Computed values

## WSeTe (Pm)
r2SCAN+D3(BJ) results
density: 9.204 g/cm³
mean distance to the nearest neighbour: 2.592 Å
lattice constant a: 5.895 Å
lattice constant b: 3.413 Å
lattice constant c: 7.201 Å
β of the conventional cell: 103.5 °

## BaSr2H3O3Br3 (R3)
DFT (r2SCAN) results
density: 4.080 g/cm³
mean distance to the nearest neighbour: 1.793 Å
lattice constant a: 7.376 Å
lattice constant c: 15.63 Å
mean distance from Sr to its 3 nearest neighbours: 2.476 Å
mean distance from Ba to its 3 nearest neighbours: 2.652 Å